Calculated properties

Task: estimate the DFT (r2SCAN) result for PtMgAs in F-43m.
Answer: lattice constant a 6.060 Å, density 8.785 g/cm³, mean distance to the nearest neighbour 2.624 Å and shortest distance between two atoms 2.624 Å

Task: estimate the DFT-PBEsol result for a neutral Ta vacancy (V_Ta) (site 4 of 5) in Ta5Zr3C8 in Cm (periodic cell with 48 atoms).
Answer: density of states within about 0.4 eV of the Fermi level 0.271 states/eV per atom

Q: What does DFT (LDA) give for CsO(1 1 0) surface in Cmce (10.6 Å thin film)?
A: The electron affinity is 1.10 eV.

Task: estimate the DFT-PBEsol result for a (110) film of AlNiPt2Co2 (approximately 8 Å thick).
Answer: work function 5.08 eV

Task: estimate the DFT (r2SCAN) result for a neutral Sr vacancy (V_Sr) (16-fold site) in AuPd8Sr3 in C2/m (36-atom simulation cell, with respect to the elemental phases).
Answer: defect formation energy 2.90 eV

Task: estimate the hybrid DFT (HSE06) result for ordered Mg0.25Cd0.25Hg0.5Te(11-20) surface in R3m (6.9 Å thin film).
Answer: ionization potential 5.58 eV

Task: estimate the r²SCAN+SOC result for Cu3TlSe2 in C2/m (remark: doubtful: it includes the strain energy of another functional's geometry).
Answer: energy of formation -0.21 eV per atom

Task: estimate the LAK result for a neutral Al antisite on the Ru site (Al_Ru) (8-fold site) in Al4PtRu3 in R-3m (periodic cell with 32 atoms).
Answer: density of states within about 0.4 eV of the Fermi level 0.183 states/eV per atom

Task: estimate the DFT (r2SCAN) result for a neutral Cu-on-Te antisite in CaLaCuSe2Te in Cmcm (36-atom cell).
Answer: computed widest gap near the Fermi level 0.932 eV and computed gap between filled and empty levels 0.000 eV

Task: estimate the DFT-PBEsol result for NiPdF2(11-20) surface in R-3m (8.6 Å thin film).
Answer: work function 4.54 eV

Q: What does rVV10 give for BiSrSe2F in P4/nmm?
A: The hole mass (harmonic mean over directions) is 0.308 m_e.

Q: What does SOGGA give for Au4Ti(1 0 1) surface in I4/m (16.9 Å thin film)?
A: The density of states within about 0.2 eV of the Fermi level is 0.499 states/eV per atom.